Q: What does DFT (PBEsol) give for an In_Si center (site 1 of 5) in monoclinic SnSi5Ge5C in Pm (site fraction 1/10)?
A: The substitution energy is -0.70 eV.

Task: estimate the DFT-LDA result for As substituting for Te in MoSeTe in P-6m2 (1 in 8) (remark: doubtful: it includes the strain energy of another functional's geometry).
Answer: substitution energy 0.60 eV

Q: What does MACE-MPA-0 (machine-learned potential) give for Cl substituting for C in W2C in Pbcn (1 in 8)?
A: The substitution energy is 4.63 eV.

Q: What does PET-OMat-S (machine-learned potential) give for a Ca_Na center (11-fold site) in Na3As-type Na3Sb (site fraction 1/18)?
A: The substitution energy is -0.38 eV.